At the PBEsol on r2SCAN+rVV10 geometries level, a free-standing (100) film of 6 cation layers cut from non-polar orthorhombic (Pbcn) ZrO2 (indexed on a 5.0 × 5.6 × 5.2 Å cell, at -1.5% biaxial strain, bare) (remark: not checked against measurements; the Pbcn crystal isn't quite a minimum; the film left that phase as it relaxed, and what it became depends on the search) shows an excess energy per surface area (mean of both faces, relative to the equally strained crystal) of 1.171 J/m², an energy relative to the bulk monoclinic (P21/c) phase without strain of 505.2 meV per cation and a magnitude of the difference between its faces' vacuum levels of 0.01 eV. At the LDA on r2SCAN+rVV10 geometries level, a free-standing HfO₂ slab (parent phase: polar orthorhombic Pca21, orientation: (001), cation layers: 6) (clean slab at -3% equibiaxial strain, polar axis along [001], surfaces named for the initial (as-cut) polarization direction) (remark: not checked against measurements; the film left that phase as it relaxed, and what it became depends on the search) shows an excess energy per surface area (mean of both faces, relative to the equally strained crystal) of 1.925 J/m², an energy relative to the bulk monoclinic (P21/c) phase without strain of 594.1 meV per cation and a vacuum level at the polarization's positive face minus that at its negative face of -0.01 eV. At the one-shot HSE06 on r2SCAN+rVV10 orbitals and geometries level, a free-standing Hf₀.₅Zr₀.₅O₂ slab (parent phase: polar orthorhombic Pca21, orientation: (011), cation layers: 8) (c-axis bulk polarization, alternating hafnium and zirconium planes, uncovered surfaces, face polarity assigned as cut) (remark: not checked against measurements; the film left that phase as it relaxed, and what it became depends on the search) shows an excess energy per surface area (mean of both faces, relative to the crystal) of 1.248 J/m² and an energy relative to the bulk monoclinic (P21/c) phase of 431.0 meV per cation.